DFT results

* elementary step BH2N(C(CH3)(NCH3))(CH3)* → BHN(C(CH3)(NCH3))(CH3)* + H* on the (111) surface of copper: harmonic transition-state theory on optB88-vdW//rev-vdW-DF2 (remark: the same calculation in rev-vdW-DF2 missed its lab check on barriers) log10(k_f/s⁻¹) at 200 °C 5.9, log10(k_f/s⁻¹) at 300 °C 7.3, log10(k_f/s⁻¹) at 400 °C 8.2, log10 of the backward rate constant in site⁻¹ s⁻¹ at 300 °C and unit coverages 11.0, log10 of the reactive sticking coefficient at 300 °C -1.7
* hydrogen-passivated Si(100)-2×1 surface with a single H on every dimer atom, C atom (in C4H12NSi; bonded to 3 H and C; one of 2 alike) of the adsorbed product of the step Si-H* + SiH2(NEt2)2 → Si-SiH2(NEt2)* + HNEt2, surface concentration Γ = 0.85 nm⁻²: r2SCAN on r2SCAN+rVV10 geometries (remark: the product may have lower forms) ground-state QTAIM charge of C -0.01 e, Bader charge on core-ionised C, counting the hole's positive charge -1.13 e, Bader electron gain ΔN of the adsorbate in response to core ionization (overestimates the transferred charge) 0.27
* interstitial O near the interfaces of the Si(001)/SiO2/HfO2 stack, 0.6 Å from interface 1 into the Si, upper Si(001)–SiO2 interface, q = 0: bonded to 2 Si, q = -2: bonded to 2 Si: HISS (remark: one site in one model; a metastable level in HSE06; the same calculation in HSE06 missed its lab check) E_t − E_v (-1/-2), Si 1.12 eV
* restructured, hydroxylated h-La2O3(0001) surface bearing OH, after OH-to-Cl exchange at 7.5 sites per nm², reaction OH(surface) + 1/2 Cl2(g) → Cl(surface) + 1/2 O2(g) + 1/2 H2(g), lateral cell area of 1.20 nm²: r2SCAN+rVV10 (remark: not checked against measurements; a rebuilt layer, which a real surface needn't reach) mean ΔE_rxn from zero up to this coverage 0.76 eV
* centrosymmetric orthorhombic (Pbcn) HfO2 with Ge dopants on 18.8% of the metal sites, relaxed lattice parameters and positions (zero stress), one Hf26Ge6O64 SQS, no configurational averaging: r²SCAN (remark: not checked against measurements; the monoclinic phase is strongly distorted) energy referenced to the monoclinic P2_1/c phase 16.1 meV per formula unit
* gas-phase dissociative electron attachment e⁻ + GaMe2Br → GaMeBr + CH3⁻: PBE0-D3(BJ)//ωB97X-D3(BJ) (remark: not checked against measurements) thermodynamic threshold energy at 0 K 3.14 eV
* amorphous HfO2 with an unpassivated surface, reaction Hf* + NbCl5(g) → [1 Nb in Hf's place, with 1 Cl adsorbed]* + HfCl4(g) at a top Hf atom (originally bonded to 5 O), lateral cell area of 1.19 nm²: rev-vdW-DF2//r2SCAN+rVV10 (remark: not checked against measurements; one patch of a glass that a learned potential made) ΔE of the conversion reaction -1.13 eV
* N1 Ti1 (Fm-3m), kink site on a step edge running along [010] on the (100) face, unreconstructed, from the vicinal (21 -1 5) surface with kinks 10.5 Å apart and terraces 8.8 Å wide, the sort of kink that has 0.5 more N atoms than the crystal and its terraces would have, for the N atom with 3 neighbours within 2.53 Å: GGA-PBEsol z − z_bulk (z along the outward normal of the vicinal surface) -0.03 Å, mean bond strain with respect to the bulk crystal -7.1 %
* non-crystalline SiO2 with 4.1 surface OH groups per square nanometer, RuO4 adsorbed on a full inhibitor layer of pivalic acid (bound by tBuCOOH + OH* → C5H9O2* + H2O; 2.8 per nm²), lateral cell area: 1.45 nm²: optB88-vdW//r2SCAN+rVV10 (remark: not checked against measurements; one patch of a glass that a learned potential made; the slab has a lower form) molecular adsorption energy, E(surface + molecule) − E(surface) − E(molecule) -0.68 eV
* V,N-codoped monoclinic HfO2 (P21/c) with V on 12.5% of cation sites and N on 6.25% of anion sites, relaxed lattice parameters and positions (zero stress), one Hf28V4O60N4 SQS, no configurational averaging: r²SCAN (remark: not checked against measurements) pseudocubic lattice parameter, shortest axis 5.098 Å, intermediate pseudocubic lattice parameter 5.129 Å, maximum pseudocubic lattice parameter 5.312 Å
* bare W(110) surface, reaction AlEt3 → C6H14Al* + H* (by C-H scission; AlEt3 = triethylaluminium) at a full inhibitor layer of (dimethylamino)trimethylsilane (bound by SiMe3(NMe2) → SiC5H14N* + ½ H2; 2.0 per nm²), lateral cell area: 1.48 nm²: r2SCAN+rVV10 transition-state C–H distance (reacting atoms) 1.64 Å, transition-state H–W distance (reacting atoms) 1.84 Å, transition-state C–W distance (reacting atoms) 2.28 Å
* gaseous Ti(NEt2), name: (diethylamido)titanium: ωB97X-D3(BJ) (remark: a ground state's spin is unsure) internuclear separation R(Ti–N) 1.939 Å
* dissociative electron capture by GeS to give Ge + S⁻ in the gas phase: B2GP-PLYP-D3(BJ)//ωB97X-D3(BJ) (remark: not checked against measurements; an atom's spin-orbit lowering may be too small) thermodynamic threshold energy at 0 K 3.60 eV
* B-Ta2O5, carbon interstitial (C_i): r2SCAN with HSE06 band edges (remark: a lower state may be missing; the host's gap is unsure) E(0/4+) - E_VBM 3.43 eV, E_CBM - E(0/4+) 1.31 eV, E(2−/0) - E_VBM 3.77 eV, E_CBM - E(2−/0) 0.97 eV
* bare Pnma-NiSi(010) (shortest cell edge along b), surface Ni atom (bonded to H and 5 Si, and to Si of the adsorbate; 0.2 Å above the adsorbate-free surface's top heavy atom) beside reacted SiH3Cl (split into SiH3 (on Ni and Si) and Cl (on Si)), surface concentration Γ = 0.89 nm⁻²: RPBE ΔSCF on r2SCAN+rVV10 geometries (remark: its lab check passed, but had no case like this; the thin slab distorts; the surface is metastable, as it has a lower form; other products may be lower) ΔBE(Ni 2p3/2) vs. the substrate peak -0.53 eV
* bare Ru(0001) surface, reaction Ru(PhEt)(Et-chd) → Ru(PhEt)* + Et-chd* (Ru(PhEt)(Et-chd) = (1-ethyl-1,4-cyclohexadiene)(ethylbenzene)ruthenium) at a full inhibitor layer of butanal (bound by butanal → C4H7O* + ½ H2; 3.8 per nm²), A = 1.57 nm², P = 10 Pa: transition-state theory on r2SCAN+rVV10 (remark: not checked against measurements; a surface atom is drawn up, over an unknown barrier; from a constrained structure, not a true saddle; its electronic state is in doubt; the final products' energy is unknown; the inhibitors move aside, over an unknown barrier; with estimated vibrations) log10 of net reaction events per site per second at 150 °C, disregarding competing reactions -54.5, log10 of net reaction events per site per second at 250 °C, disregarding competing reactions -44.1, log10 of net reaction events per site per second at 350 °C, disregarding competing reactions -37.1